{"compound": "orthorhombic Zr4NiPd3Bi4", "space_group": "Fmm2, no. 42", "method": "r2SCAN+D3(BJ)", "remark": "doubtful: the cell and its end members may not have kept one structure", "ΔH_mix relative to ZrNiBi (Pmma) and ZrPdBi (Pmma) [meV/atom]": 12.82}